DFT results

Within PBEsol, a lithium dopant on a copper site in θ-CuAl₂ (I4/mcm, no. 140) (remark: not checked against measurements) is found to have a lowest principal elastic dipole moment (positive sign: defect expands the lattice) of 0.6 eV, a P2, elastic dipole tensor eigenvalue with P1 ≤ P2 ≤ P3 (positive for expansion) of 1.6 eV and a largest principal value of the elastic dipole tensor (positive for lattice expansion) of 1.6 eV.

Within r²SCAN, interstitial H in wurtzite AlN (P63mc) (in its lowest form at each charge) (remark: not checked against measurements) is found to have a min eig(Pij), elastic dipole tensor, q = -1, EF − E_VBM = 0 (positive for expansion) of 2.5 eV, a P2 (principal elastic dipole components ordered P1 ≤ P2 ≤ P3, positive = expansive), q = -1, EF = E_VBM of 6.7 eV and a largest principal value of the elastic dipole tensor in charge state -1 with the Fermi level at the VBM (positive for lattice expansion) of 6.7 eV.

Within PBEsol, an interstitial platinum atom in bixbyite In₂O₃ (Ia3̄, no. 206) (in the lowest-lying minimum on its diffusion path) (remark: depends on the cell's size; not checked against measurements) is found to have a min eig(Pij), elastic dipole tensor, q = +2, EF − E_VBM = 0 (positive for expansion) of 7.4 eV, a P2 (principal elastic dipole components ordered P1 ≤ P2 ≤ P3, positive = expansive), q = +2, EF = E_VBM of 12.2 eV and a largest principal value of the elastic dipole tensor in charge state +2 with the Fermi level at the VBM (positive for lattice expansion) of 28.2 eV.

Si on Ga's site next to a vacancy of In in InGaZnO4 (P2/m) (with its cations ordered, in its lowest form at each charge) was studied in HSEsol (remark: the supercell may bias an open shell's anisotropy; not checked against measurements), where its min eig(Pij), elastic dipole tensor, q = -1, EF − E_VBM = 0 (positive for expansion) equals -6.5 eV, its P2 (principal elastic dipole components ordered P1 ≤ P2 ≤ P3, positive = expansive), q = -1, EF = E_VBM equals -6.2 eV and its largest principal value of the elastic dipole tensor in charge state -1 with the Fermi level at the VBM (positive for lattice expansion) equals 1.7 eV.

A cobalt dopant on a zinc site in wurtzite ZnO (P6₃mc, no. 186) (lowest-energy configuration for each charge state) was studied in r²SCAN (remark: not checked against measurements), where its min eig(Pij), elastic dipole tensor, q = +1, EF − E_VBM = 0 (positive for expansion) equals 0.5 eV, its P2 (principal elastic dipole components ordered P1 ≤ P2 ≤ P3, positive = expansive), q = +1, EF = E_VBM equals 1.1 eV and its largest principal value of the elastic dipole tensor in charge state +1 with the Fermi level at the VBM (positive for lattice expansion) equals 1.9 eV.

Within DD-r2SCAN, a carbon self-interstitial in 4H-SiC (lowest-energy configuration for each charge state) (remark: not checked against measurements) is found to have a min eig(Pij), elastic dipole tensor, q = +2, EF − E_VBM = 0 (positive for expansion) of 8.7 eV, a P2 (principal elastic dipole components ordered P1 ≤ P2 ≤ P3, positive = expansive), q = +2, EF = E_VBM of 15.9 eV and a largest principal value of the elastic dipole tensor in charge state +2 with the Fermi level at the VBM (positive for lattice expansion) of 24.4 eV.

An interstitial hydrogen atom in Si-I (lowest-energy configuration for each charge state) was studied in HSE06, where its min eig(Pij), elastic dipole tensor, q = +1, EF − E_VBM = 0 (positive for expansion) equals 4.2 eV, its P2 (principal elastic dipole components ordered P1 ≤ P2 ≤ P3, positive = expansive), q = +1, EF = E_VBM equals 4.2 eV and its largest principal value of the elastic dipole tensor in charge state +1 with the Fermi level at the VBM (positive for lattice expansion) equals 8.7 eV.

Ca on Al's site in alpha-Al2O3 (R-3c) (in its lowest form at each charge) was studied in DD-r2SCAN (remark: the supercell may bias an open shell's anisotropy; not checked against measurements), where its lowest principal elastic dipole moment at charge 0 (positive sign: defect expands the lattice) equals 18.3 eV, its second-largest principal component of the elastic dipole tensor for charge state 0 (positive if the defect expands the lattice) equals 20.7 eV and its maximum eigenvalue of the elastic dipole tensor Pij for q = 0 (positive = expansive) equals 26.3 eV.